| Crystal | Symmetry | Functional | Result |
|---|---|---|---|
| CaMn2Cm2Ti2O12 | P1, no. 1 | r2SCAN+U | distance between the nearest titanium and oxygen atoms 1.85 Å; distance between the nearest manganese and oxygen atoms 1.88 Å; distance between the nearest calcium and oxygen atoms 2.34 Å; nearest-neighbour distance d(Cm–O) 2.34 Å |
| Cr2MnNiO6 | R3, no. 146 | r2SCAN+U | distance between the nearest manganese and oxygen atoms 1.90 Å; distance between the nearest chromium and oxygen atoms 1.96 Å; distance between the nearest nickel and oxygen atoms 1.99 Å |
| Hf5ScN6 | C2/m, no. 12 | r2SCAN | distance between the nearest hafnium and nitrogen atoms 2.25 Å; distance between the nearest scandium and nitrogen atoms 2.25 Å |
| Tl2TcI4Cl2 | C2/m | r2SCAN+rVV10 | distance between the nearest technetium and chlorine atoms 2.35 Å; distance between the nearest technetium and iodine atoms 2.73 Å; distance between the nearest thallium and chlorine atoms 3.26 Å |
| Ca4AgZn3 | Pmm2 | r2SCAN | Zn–Zn nearest-neighbor distance 2.61 Å; distance between the nearest silver and zinc atoms 2.66 Å; distance between the nearest calcium and zinc atoms 3.14 Å; distance between the nearest calcium and silver atoms 3.19 Å |
| InCd2Rb2Cl7 | I4/mmm, no. 139 | r2SCAN+rVV10 | distance between the nearest cadmium and chlorine atoms 2.56 Å; distance between the nearest rubidium and chlorine atoms 3.22 Å; distance between the nearest indium and chlorine atoms 3.57 Å |
| Bi2CrSc6 | P-62m, no. 189 | r2SCAN | distance between the nearest scandium and chromium atoms 2.76 Å; distance between the nearest scandium and bismuth atoms 3.03 Å |
| MnNi7Bi2As2 | I4/mmm | r2SCAN | distance between the nearest nickel and arsenic atoms 2.29 Å; distance between the nearest manganese and nickel atoms 2.52 Å; Ni–Ni nearest-neighbor distance 2.52 Å; distance between the nearest nickel and bismuth atoms 2.63 Å |